Calculated properties

Al6Re [Cmcm] (stoichiometric crystal) was studied in PBEsol + transition-state theory with r²SCAN vibrations (remark: the same calculation in r2SCAN missed its lab check on diffusion in compounds; a lower path may exist), where its Arrhenius activation energy at 300 °C of the net-transport (not tracer) diffusivity of Re (along c) equals 4.27 eV, its log10 of the net-transport (not tracer) diffusivity of Re in cm²/s at 100 °C (along c) equals -55.6, its log10 of the net-transport (not tracer) diffusivity of Re in cm²/s at 300 °C (along c) equals -35.5 and its log10 of the net-transport (not tracer) diffusivity of Re in cm²/s at 400 °C (along c) equals -29.9.